Calculations on hexagonal rhodium monoboride(10-11) with r²SCAN yield a surface energy σ of 2.03 J m⁻².
With HSE06, we obtain for Ca4CdO5 in I4/m an electron complexity factor (HSE06) of 1, a HSE06 electron effective mass along the lightest direction of 0.41 m_0, a maximum eigenvalue of the electron effective mass tensor at the HSE06 level of 0.44 m_0, a minimum vertical separation between the two lowest conduction bands near the CBM (HSE06) of 2.64 eV, an assured Fermi surface complexity factor for electrons from HSE06 of 1 and an assured conduction-band density of states effective mass at the HSE06 level of 0.41 m_0.
Calculations on CaCu$_2$Te$_2$ in R-3m, rhombohedral with optB86b-vdW yield a ΔE$_f$ of -0.61 eV per atom.
With HSE06, we obtain for RaSi$_2$O$_5$ in Pnma, orthorhombic an atomic volume of 16.0 Å3/atom.
Calculations on Mg$_3$CdTe$_4$(010) in Pmn2$_1$, orthorhombic (against: water) with r²SCAN+rVV10 (remark: about 0.4 eV less on a face of like energy) yield an IE (semilocal DFT) of 6.06 eV and an E$_{vac}$ − E$_{CBM}$ (semilocal DFT) of 3.32 eV.
Calculations on KFeMo2O8 in P-3m1 with r²SCAN+U yield a rigidity modulus of 24 GPa and a modulus of elasticity in tension of 60 GPa.
Calculations on VP$_2$O$_7$ in I2$_1$2$_1$2$_1$, orthorhombic with r²SCAN yield a largest atomic magnetic moment of 0.70 Bohr magnetons, a magnetization of 0.00 T and a ferromagnetic stabilization energy relative to the lowest competing magnetic order of -1 meV per magnetic atom.
Calculations on MnGaO3 in P-1 with HSE06 yield a calculated smallest valence-to-conduction band separation at the same k-point of 3.50 eV.
Calculations on BaAuBi in P6$_3$/mmc, hexagonal with r²SCAN+rVV10 yield a density of 9.33 g/cm^3, an E$_{compound}$ − E$_{competing}$ phases of -93 meV per atom, a cohesion energy of 3.78 eV per atom and a DOS at the Fermi level of 0.04 per eV per atom.
Calculations on Ba$_3$TiS$_5$ in I4/mcm, tetragonal with HSE06 yield a calculated band gap of 2.25 eV.
Calculations on Mn2O3 in R-3 with HSE06 yield a calculated smallest valence-to-conduction band separation at the same k-point of 2.14 eV. When Mn2O3 (ζ, perovskite, P-1) is measured, the band gap is 0.45 eV (direct).
With r²SCAN, we obtain for Nb$_5$V$_7$O$_{30}$ in P2, monoclinic a high-frequency dielectric constant ε$_∞$ (r2SCAN) of 5.25.
Calculations on Ba$_2$SmSbO$_6$ in Fm-3m, cubic with r²SCAN yield a ΔE$_f$ of -2.90 eV per atom.
Calculations on La2GaN3 in C2/c with HSE06 yield a calculated band gap of 2.64 eV.
Calculations on SrCa$_2$GeS$_4$ in P2$_1$/c, monoclinic with r²SCAN yield a rigidity modulus of 18 GPa and a modulus of elasticity in tension of 47 GPa.
Calculations on La2MgGe2 in P4/mbm with r²SCAN yield a mean energy for a set of vacant lattice sites of 1.97 eV.
Calculations on Hf$_2$TiO$_6$(210) in Pbcn, orthorhombic with r²SCAN+U yield a surface energy σ of 1.46 J m⁻².
Calculations on ScSiTe in P4/nmm, tetragonal with r²SCAN yield a net magnetic moment μ of 0.00 μB/atom.
Calculations on ScInAl$_2$O$_6$ in P2$_1$/m, monoclinic with r²SCAN yield a compression modulus of 166 GPa.
With r²SCAN, we obtain for Sc$_4$ThGeN$_3$ in Cmcm, orthorhombic a net magnetic moment μ of 0.00 μB/atom.
Calculations on Zr$_5$TlC$_4$Sb in P-6m2, hexagonal with r²SCAN yield a ΔE$_f$ of -0.86 eV per atom.
Calculations on perovskite strontium hafnium sulfide in Pnma, orthorhombic with r²SCAN+rVV10 yield an atomic volume of 23.0 Å3/atom.
Calculations on PZT 25/75 in I4mm, tetragonal with r²SCANh yield a calculated E$_g$^SOC of 3.16 eV, a density of 7.81 g/cm^3 and an E$_{compound}$ − E$_{competing}$ phases of 19 meV per atom.
With r²SCAN+rVV10, we obtain for KBa$_5$Sc$_4$Sn$_4$ in P4/mmm, tetragonal an atomic volume of 38.5 Å3/atom.